Calculated properties

Crystal & Space group & Case & Functional & Average distance d_avg from Ti to the 5 nearest atoms [Å] & Average distance d_avg from Nb to the 5 nearest atoms [Å] \\
\hline
C3NbTiW2 & Cm & 1 + 1 superlattice & r2SCAN & 2.156 & 2.205 \\